* AlN (aluminium nitride), Sb-on-N substitution, defect charge +2, total spin 1, approximate point group Cs: r2SCAN on HSE06 geometries sum of Al atomic spin populations 0.34 electrons, sum of N atomic spin populations 0.81 electrons, sum of Sb atomic spin populations 0.85 electrons